DFT results

| compound | system | functional | remark | O–Hf bond length [Å] | surface–adsorbate O–C bond length [Å] |
|---|---|---|---|---|---|
| hydroxylated (-111) face of monoclinic-phase HfO2 bearing 2.3 terminal and 2.3 bridging OH groups per square nanometer | surface O atom (bonded to Hf, and to C of the adsorbate; 0.6 Å above the adsorbate-free surface's top heavy atom) beside intact adsorbed Cr(CO)6, at a coverage of 0.76/nm² | r2SCAN+rVV10 | a bond of the surface opens | 2.23 | 1.28 |